Computed values

Na5LaW4O16 (space group I41/a), Mg on the Na site (Mg_Na) (6-fold site), sublattice concentration 1/10 by PBEsol → theoretical largest eigenvalue gap in the neighborhood of the Fermi level 3.881 eV, theoretical energy gap between occupied and unoccupied states 0.258 eV
CdZn6Te7 (space group R3m) by HSE06 → theoretical largest eigenvalue gap in the neighborhood of the Fermi level 2.013 eV, theoretical energy gap between occupied and unoccupied states 2.013 eV
Y4Al4O11 (space group Pm), Ca substituting for Y (site 1 of 4), 1 in 8 by HSE06 (remark: doubtful) → theoretical largest eigenvalue gap in the neighborhood of the Fermi level 2.726 eV, cell spin magnetic moment 0.999 μ_B
aluminium chloride, Pb on the Al site (Pb_Al) in a sheet, sublattice concentration 1/8 by HISS → theoretical largest eigenvalue gap in the neighborhood of the Fermi level 4.872 eV, theoretical energy gap between occupied and unoccupied states 1.122 eV, cell spin magnetic moment 1 μ_B, largest atomic spin magnetic moment 0.255 μ_B
SiN2 (space group Pa-3) by GW (G0W0@HSE06) → theoretical largest eigenvalue gap in the neighborhood of the Fermi level 7.382 eV, theoretical energy gap between occupied and unoccupied states 7.382 eV
monoclinic KLuW, neutral O vacancy (V_O) (site 2 of 4), supercell size: 24 atoms by DD-PBE0 → theoretical largest eigenvalue gap in the neighborhood of the Fermi level 2.642 eV, theoretical energy gap between occupied and unoccupied states 2.354 eV, cell spin magnetic moment 2 μ_B, largest atomic spin magnetic moment 0.682 μ_B
zinc telluride (space group P6422) by PBEsol → theoretical largest eigenvalue gap in the neighborhood of the Fermi level 0.465 eV, theoretical energy gap between occupied and unoccupied states 0.465 eV; vs lab value: ZnTe (F-43m): band gap 2.26 eV (298 K)
alpha′-gallium sesquisulfide (space group Cc), Cd on the Ga site (Cd_Ga) (site 2 of 2), sublattice concentration 1/12 by PBEsol (remark: doubtful) → theoretical largest eigenvalue gap in the neighborhood of the Fermi level 1.703 eV; vs lab value: undoped Ga2S3 (Cc): band gap 3.4 eV
AgCdGaTe3 (space group Cm), Au substituting for Ag, 1 in 6 by r2SCANh → theoretical largest eigenvalue gap in the neighborhood of the Fermi level 0.680 eV, theoretical energy gap between occupied and unoccupied states 0.680 eV
ordered PbSe0.25Te0.75 (space group R-3m), Sb on the Te site (Sb_Te) (site 3 of 3), dopant: Sb, 16.7% by HSE06 → theoretical largest eigenvalue gap in the neighborhood of the Fermi level 0.225 eV, theoretical energy gap between occupied and unoccupied states 0.000 eV
Pb3Cd5S6Te2 (space group Cm), As on the S site (As_S) (site 2 of 6), sublattice concentration 1/12 by HSE06 → theoretical largest eigenvalue gap in the neighborhood of the Fermi level 1.115 eV, theoretical energy gap between occupied and unoccupied states 0.000 eV
SrSm2Al2O7 (space group I4/mmm) by HISS → theoretical largest eigenvalue gap in the neighborhood of the Fermi level 4.370 eV, theoretical energy gap between occupied and unoccupied states 4.370 eV, largest atomic spin magnetic moment 4.877 μ_B
ordered GaSe0.75S0.25 (space group P-6m2), Cd on the Ga site (Cd_Ga) (site 2 of 4), dopant: Cd, 12.5% by HSE06+D3(BJ) → theoretical largest eigenvalue gap in the neighborhood of the Fermi level 1.282 eV, theoretical energy gap between occupied and unoccupied states 0.000 eV
YClBr2 (space group C2/m), Te on the Br site (Te_Br), sublattice concentration 1/16 by HSE06+D3(BJ) → theoretical largest eigenvalue gap in the neighborhood of the Fermi level 1.998 eV, theoretical energy gap between occupied and unoccupied states 1.861 eV, cell spin magnetic moment 1 μ_B, largest atomic spin magnetic moment 0.635 μ_B
NaMgSb (space group P4/nmm) by mBEEF → theoretical largest eigenvalue gap in the neighborhood of the Fermi level 1.410 eV, theoretical energy gap between occupied and unoccupied states 1.410 eV
Ga4PAsSb2 (space group I-4), Te on the P site (Te_P), sublattice concentration 1/4 by HSE06 → theoretical largest eigenvalue gap in the neighborhood of the Fermi level 0.986 eV, theoretical energy gap between occupied and unoccupied states 0.000 eV